Computed values

Crystal, Symmetry, Case, Method, Remark, Result
Hf2CuC, P63/mmc, -, WC, -, density of electronic states g(E) within roughly 0.2 eV on either side of the Fermi level 0.694 states/eV per atom
LaIn4AgS8, R3m, -, revTPSS, doubtful: it includes the strain energy of another functional's geometry, ΔE_mix vs. F-43m La5AgS8 and F-43m In5AgS8 42.07 meV/atom
Cs2TiF4Cl2, C2/m, "(001) biaxial strain, ε = -1.6%", PBEsol, -, static dielectric constant ε0 5.9
LiZrSe2, P-3m1, "uniaxially strained by +1.5% along [0001], zero transverse strain", r²SCAN, -, mean nearest-neighbor separation 2.740 Å; shortest center-to-vertex distance in the Li coordination polyhedron 2.753 Å; maximum distance from Li to its first-shell neighbors 2.753 Å